First-principles data

Compound  Space group  Method  Average volume per atom [Å3/atom]
Ti5ON4  No. 71  DFT (r2SCAN)  10
lutetium selenide (Lu4Se5)  No. 87  DFT (r2SCAN)  24
strontium mercury chloride (SrHgCl4)  No. 88  r2SCAN+rVV10  27
CaInBr3  Cmcm  DFT (r2SCAN)  33
lithium beryllium selenide (Li2Be2Se3)  No. 166  HSE06+D3  17
intermetallic TiWOs  No. 107  DFT (r2SCAN)  15
lead bismuth selenide (PbBiSe2)  No. 166  DFT (r2SCAN)  29
indium molybdenum sulfide (InMoS2)  No. 187  r2SCAN+rVV10  20
thallium calcium yttrium selenide (TlCaYSe3)  No. 44  r2SCAN+rVV10  27
BaPoO3  Pm-3m  r2SCAN+rVV10  17
indium gallium selenide (InGaSe3)  No. 169  DFT (r2SCAN)  27
potassium trichloride  No. 123  r2SCAN+rVV10  31